CH3 adsorbed on Mo/N-terminated β-Mo2N(001) was studied in detailed balance with unit sticking on optB88-vdW//rev-vdW-DF2 (remark: the same calculation in rev-vdW-DF2 missed its lab check on binding energies), where its log10(k$_{d}$/s⁻¹) for desorption at 200 °C equals -6.4, its log10(k$_{d}$/s⁻¹) for desorption at 300 °C equals -2.4 and its log10(k$_{d}$/s⁻¹) for desorption at 400 °C equals 0.3.
Within ωB97M-V//ωB97X-D3(BJ), gaseous As(CF3)3 (name: tris(trifluoromethyl)arsine) is found to have an arsenic 4p content of the orbital vacated by vertical electron removal of 58 %, a fluorine 2p content of the orbital vacated by vertical electron removal of 18 %, an arsenic 4s content of the orbital vacated by vertical electron removal of 12 %, a carbon 2p content of the orbital vacated by vertical electron removal of 7 % and a root-mean-square radius of the orbital emptied on vertical ionisation of 1.8 Å.
Within HSE06 on r2SCAN geometries, scandium interstitial in amorphous Si$_{3}$N$_{4}$ (total charge +2, E$_{F}$ halfway between the band edges, sample mean over cells with the metal at each cell's lowest-energy site) (remark: not checked against measurements; a learned potential made the glass; the guest binds to a flaw of the glass in some cells; an electronic state is unsure; the glass settled further in some cells) is found to have a solution energy relative to a free Sc atom of -4.81 eV.
The reaction SiH3* + H* → SiH2* + H2(g) (elimination from an adsorbed fragment; the group's H leaves with the other site's H, and its Si atom bonds to that site) at neighbouring atoms of two dimers in one row (Si-SiH3 and Si-H) on H-terminated Si(001)-(2×1) except at the reaction site (cell cross-section 2.36 nm² parallel to the surface) was studied in r2SCAN+rVV10, where its d(H–H) at the TS (bond formed) equals 0.93 Å, its d(Si–Si) at the TS (bond formed) equals 2.93 Å, its TS bond length of the shorter of the two Si–H bonds that are cleaved equals 1.75 Å, its TS bond length of the longer of the two Si–H bonds that are cleaved equals 2.18 Å and its lower bound on the imaginary frequency of the transition state equals 1174 cm⁻¹.
A Ga atom (with a share of the trapped electrons; neighbours O at 1.91, 2.02 and 2.04 Å; nearest metal Zn at 2.63 Å; 1.41 Å from the defect) at an O vacancy holding one H (charge -1; as H on metal; the missing O was bonded to 2 Ga and 1 Zn; nearest metals Ga at 1.4 Å, Zn at 1.5 Å, Ga at 2.1 Å, Zn at 3.1 Å and Ga at 3.3 Å) in amorphous gallium-zinc oxide (2:1 Ga:Zn) was studied in HSE06 on r2SCAN geometries (remark: such values missed their lab check; a learned potential made the glass; metals trap two of the electrons, and in HSE06 such forms are almost never as stable as charge +1), where its quadrupole interaction constant C_Q of the ⁷¹Ga nucleus equals -33.6 MHz and its quadrupole asymmetry parameter η equals 0.45.
Within optB86b-vdW on r2SCAN geometries, vacancy-assisted Pt migration in RuAl (space group Pm$\bar{3}$m, no. 221) (at an Al lattice site with a paired Al vacancy, rich limits bounded by the pure elements or by spontaneously forming vacancies, no competing compounds included) (remark: the same calculation in r2SCAN missed its lab check; a lower, disordered structure isn't counted; a structure wasn't relaxed in its final electronic state; an upper bound; the vacancy wasn't relaxed in its final electronic state; diffusion in real samples may be far faster) is found to have an activation energy for diffusion including vacancy formation in the ruthenium-rich limit of 5.28 eV and an activation energy for diffusion including vacancy formation in the aluminum-rich limit of 6.54 eV.
the reaction of Ru(CH$_{2}$CHCHCH$_{2}$)(CO)$_{3}$(g) with 4/3 HCHO(g) to give Ru(s), 2 C$_{2}$H$_{2}$(g), 13/3 CO(g) and 7/3 H$_{2}$(g) was studied in ωB97M-V with measured sublimation enthalpies (remark: this method missed its lab check), where its 298 K reaction enthalpy equals 5.09 eV.
Within HSE06, N_i in a supercell of a-HfO$_{2}$ between TiN(111) electrode slabs with an added 5.2 O per nm² (N = 8.6×10¹³ cm⁻², 1.6 Å from the electrode's outermost plane at interface 1) (remark: one site in one model; the defect moves or rebonds away from this site; run without spin) is found to have a number of electrons transferred from the defect to the electrode (Bader) of -0.43 and an atoms-in-molecules (AIM) net charge on the nitrogen atom of -1.82 e.
Within BEEF-vdW on rev-vdW-DF2 geometries, an ordered monolayer of the thiol C12H26S (R-SH → RS* + H*, R = dodecyl, H* on a surface anion) on clean (101) facet of anatase-phase TiO$_{2}$ (grafting density 3.45 molecules/nm², 2 per simulation cell) (remark: not checked against measurements; protons moved, so the layer isn't quite the equation's product) is found to have an energy change per molecule on reaction of the gas with the uncoated surface (negative if energy is released) of -1.26 eV.
Within ωB97M(2)//PBE0-D3(BJ), the gas-phase reaction BH2(CF3) → BH2 + CF3 (remark: not checked against measurements) is found to have a ΔH$_{diss}$(298 K) of the bond of 434.4 kJ/mol.
the cleavage of the Si–N bond of the silicon nitride cluster model Si(NHSiH$_{3}$)(NH$_{2}$)$_{2}$-NHSiH$_{3}$ by HF in aqueous solution (microsolvated by 3 extra waters, 1 mol/L etchant, associative route) was studied in PBE0-D3(BJ)/SMD//B3LYP-D4 (remark: this method missed its lab check), where its free energy of the pre-reaction complex with respect to the isolated reactants at 25 °C equals -3.2 kJ/mol, its G$_{rel}$ of the 1st TS (forming Si–F bond, 25 °C, zero at separated reactants) equals 19.4 kJ/mol, its ΔG of the first intermediate (adduct) vs. separated reactants at 25 °C equals -42.9 kJ/mol, its ΔG(separated reactants → adduct Int2) at 25 °C equals 18.2 kJ/mol, its Int3 adduct free energy vs. free reactants (25 °C) equals -6.6 kJ/mol and its G(product complex) − G(separated reactants) at 25 °C equals -67.9 kJ/mol.
Within r2SCAN+rVV10 on r2SCAN geometries, zinc interstitial in amorphous SiO$_{2}$ (q = 0 e, averaged over the simulation cells) (remark: not checked against measurements; a learned potential made the glass) is found to have an E$_{m}$ (10 Å, from lowest-energy site) of 1.03 eV.
interstitial H near the interface of amorphous ZrO2 on amorphous SiO2 (1.3 Å into the amorphous SiO2 from interface 1, bonded to 1 O at charge +1, bonded to 1 Si at charge -1, Fermi level at the VBM of amorphous ZrO2, against H2 molecules) was studied in HISS (remark: one site in one model; its depth differs with its charge; not checked against measurements), where its formation energy of the defect with charge q = -1 equals 4.78 eV.
Within LC-ωPBE-D3(BJ)/SMD//B3LYP-D4, the aqueous reaction Si(OCH3)3(CH=CH2) + H2O → Si(OH)(OCH3)2(CH=CH2) + CH3OH (solutes in molecular (undissociated) form, 1 M in pure water, implicit solvation only) (remark: checked against only a few measurements) is found to have a G(products) − G(reactants) at 25 °C of -8.6 kJ/mol.
Within HSE06//r2SCAN+rVV10, initially adsorbate-free monoclinic ZrO$_{2}$($\bar{1}$11) after uptake of 5.3 HCl per nm² (simulation cell with a 1.33 nm² cross-section parallel to the surface) (remark: a rebuilt layer, which a real surface needn't reach) is found to have an energy of the slab's highest occupied electronic state, with the vacuum level at zero of -8.45 eV and a conduction band edge position of the slab vs. vacuum of -3.65 eV.
Within HSE06, nitrogen atom replacing selenium in a free-standing 1T-HfSe$_{2}$ monolayer (remark: a shallow level, mostly set by the cell's size; depends on the cell's size; such values missed their lab check) is found to have a transition level ε(0/-1) measured from the VBM of 0.19 eV, a transition level ε(0/-1) measured down from the CBM of 1.17 eV and a (0/-1) charge transition level relative to the vacuum level of -5.95 eV.
Al-doped monoclinic Hf$_{0.5}$Zr$_{0.5}$O$_{2}$ (P21/c) with Al on 18.8% of cation sites and charge-compensating vacancies on 4.69% of O sites (zero pressure, one Hf$_{13}$Zr$_{13}$Al$_{6}$O$_{61}$ SQS) was studied in r2SCAN+rVV10, where its O effective coordination number equals 3.1 and its mean bond distance of O to its bonded neighbours equals 2.061 Å.
Within transition-state theory on rev-vdW-DF2//r2SCAN+rVV10, MoO2Cl2 adsorbed on a full inhibitor layer of butyl(dimethylamino)dimethylsilane (bound by SiMe2(nBu)(NMe2) → SiC8H20N* + ½ H2; 2.0 per nm²) on pristine Mo(110) (1.54 nm² periodic slab, gas held at 10 Pa) (remark: not checked against measurements; the adsorbed precursor is ionized, so this holds only at about one per cell; with estimated vibrations) is found to have a common logarithm of the fraction of sites occupied by the intact molecule at equilibrium at 400 °C, disregarding reactions of -6.0.
the solute SiF$_{3}$-OAs(OH)$_{2}$ in liquid H2O (reactant state, dash marks the bond to be attacked) was studied in B3LYP-D4/C-PCM, where its distance between the central Si and the leaving O equals 1.585 Å.
Within LAK on r2SCAN geometries, an O atom (bonded to 1 In, 1 Ga and 1 Zn; 1.54 Å from the defect) at interstitial H (charge -1; as a hydroxyl; nearest metals Zn at 2.4 Å, Zn at 2.5 Å, Zn at 2.5 Å, Ga at 2.7 Å and In at 2.8 Å) in amorphous indium gallium zinc oxide with an atomic ratio of In:Ga:Zn = 5:1:6 (remark: such values missed their lab check; a learned potential made the glass; it may ionize in a larger cell; metals trap two of the electrons, and in HSE06 such forms are almost never as stable as charge +1; includes a lasting rearrangement of the glass) is found to have a ¹⁷O quadrupole coupling C_Q (eQV_zz/h) of 2.91 MHz.
The reaction Mo(CO)6 → Mo(CO)5* + CO at a full inhibitor layer of bis(dimethylamino)dimethylsilane (bound by SiMe2(NMe2)2 + H* → SiC4H12N* + C2H7N; 1.8 per nm²), less one molecule per cell, on OH-terminated amorphous Al$_{2}$O$_{3}$ (7.2 OH nm⁻²) (cell footprint 1.11 nm²) was studied in ωB97M-V//r2SCAN+rVV10 (remark: not checked against measurements; an unconfirmed saddle; one patch of a glass that a learned potential made; the slab has a lower form), where its ΔE‡ relative to the separated reactants equals 0.31 eV and its energy barrier with respect to the adsorbed state equals 1.15 eV.
Within rev-vdW-DF2//r2SCAN+rVV10, the reaction Mg(C5H5)2(g) + H* → MgC5H5* + C5H6(g) (exchange with a surface group; the molecule's C atom bonds to the surface group's H atom, and the rest of the molecule stays on the surface) at a surface P atom on H-covered InP(001), 2×2 reconstructed (one H adsorbed on each dimer, 1.39 nm² slab cell) (remark: not checked against measurements) is found to have a reactant adsorption energy (negative if bound) of -0.79 eV, an energy change on going from the separated reactants to the separated products of 0.09 eV, a ΔE$_{rxn}$ from the separated reactants to the adsorbed products, prior to desorption of -0.32 eV and a desorption energy of the gas-phase product of 0.41 eV.
the reaction SiBr3Cl* → SiBr2Cl* + Br* on Si-terminated TiSi(210) (axes b < c < a) was studied in r2SCAN+rVV10//rev-vdW-DF2 (remark: the same calculation in rev-vdW-DF2 missed its lab check; the saddle is mainly another motion than the bond's breaking), where its reaction barrier measured from the adsorbed reactant equals 0.23 eV and its transition-state energy referenced to the vapour-phase reactant equals -0.52 eV.
Within r2SCAN+rVV10//rev-vdW-DF2, CH3C(CH)NCHCHN adsorbed on Al/Ni-terminated NiAl(110) (remark: the same calculation in rev-vdW-DF2 missed its lab check) is found to have an E$_{form}$ (ref. CH$_{4}$(g), NH$_{3}$(g), H$_{2}$(g)) of 6.30 eV.
Within r2SCAN, cleavage along a (111) plane decorated with N interstitials in Rh (space group Fm$\bar{3}$m, no. 225) (N areal density 4.0 nm⁻², i.e. 1 per 4 in-plane primitive cells, uncharged cell, interlayer spacing 2.19 Å at the cut) (remark: not checked against measurements) is found to have a relaxed ΔW$_{sep}$ per N atom (bulk-to-surface E$_{seg}$, negative if embrittling) of -2.17 eV, a relaxed (W$_{sep}$ − W$_{sep}$,pure)/W$_{sep}$,pure of -30.6 % and a relaxed work of separation W$_{sep}$ (both surfaces combined) of 3.15 J m-2.
Within r2SCAN + dilute-defect thermodynamics, Cu$_{2}$Al$_{3}$ (space group P$\bar{3}$m1, no. 164) (0.2 at% Cu above stoichiometry) (remark: this method missed its lab check on diffusion in compounds) is found to have an E$_{a}$,eff for V_Al-mediated diffusion along [001] at 300 °C (formation + migration) of 1.24 eV and an apparent activation energy for diffusion parallel to c by the Al interstitial mechanism at 300 °C, formation and migration energies combined of 2.24 eV.
The reaction O(surface) + F2(g) → 2 F(surface) + 1/2 O2(g) on initially bare C-type (bixbyite) In$_{2}$O$_{3}$(111) after 2-for-1 substitution of F for O at 6.8 O sites per square nanometer (simulation cell with a 1.78 nm² cross-section parallel to the surface) was studied in rev-vdW-DF2//r2SCAN+rVV10 (remark: not checked against measurements; a rebuilt layer, which a real surface needn't reach), where its ΔE$_{r}$ averaged over coverage from 0 to this value equals -4.34 eV.
O_i in amorphous InGaZnO$_{4}$ generated with a cooling rate of 270 K/ps (at a site where it rests at charge 0 as a peroxide ion, with O bonded to Ga at 1.98 Å, Ga at 2.12 Å, and O bonded to In at 2.09 Å, In at 2.22 Å, Fermi level at the conduction band minimum, against ½O2) was studied in DD-PBE0 (remark: a learned potential made the glass; not checked against measurements, and a related check on crystals missed; one site in one model), where its formation energy at charge 0 equals 0.87 eV and its formation energy at charge -2 equals -2.47 eV.
One H2O molecule in amorphous hydrogenated silicon nitride (SiN:H) with 20 atomic percent hydrogen (simulation cell Si$_{44}$N$_{62}$H$_{26}$) (lowest-energy site in one cell, centered 2.05 Å from the nearest atom of the pristine glass, shortest contact H–N 1.86 Å) was studied in r2SCAN+rVV10 (remark: not checked against measurements; the glass is a bond-switching model; for the intact gas, which may also react with the glass), where its E(host + dissolved gas) − E(host) − E(free gas) equals -0.82 eV and its ZPE correction to the solution energy equals 0.11 eV.
[Y(H$_{2}$O)$_{8}$]³⁺ + NH$_{3}$ ⇌ [Y(NH$_{3}$)(H$_{2}$O)$_{7}$]³⁺ + H$_{2}$O in water was studied in ωB97M-V/C-PCM//B3LYP-D4 with no outer waters (remark: the same calculation in ωB97M-V/SMD missed its lab check), where its log10 of the association constant at 25 °C equals 1.4.
Within HSE06 on r2SCAN+rVV10 geometries, monoclinic Hf$_{0.5}$Zr$_{0.5}$O$_{2}$ of space group P21/c doped with Al (12.5% of cation sites) and Ce (6.25% of cation sites), compensated by vacancies on 3.12% of O sites (zero pressure, one Hf$_{13}$Zr$_{13}$Al$_{4}$Ce$_{2}$O$_{62}$ SQS) (remark: not checked against measurements) is found to have a calculated E$_{gap}$ (counting any defect levels) of 3.60 eV.
a 5-atom Rh cluster on monolayer MoTe2 (lowest form found, unreacted with the surface) was studied in rev-vdW-DF2 (remark: the same calculation in r2SCAN+rVV10 missed its lab check; rests on an intact structure that is metastable against reacting with the surface), where its fragmentation energy into adsorbed clusters of 3 and 2 atoms equals 0.68 eV.